Calculated properties

We ran DFT (PBEsol) on tetragonal Pb5S2Se2Te [No. 107] (ordered, space group I4mm, 20% unlike pairs) and found that its energy difference ΔE with respect to the I4mm arrangement having 60% dissimilar-atom pairs is -0.475 meV per atom.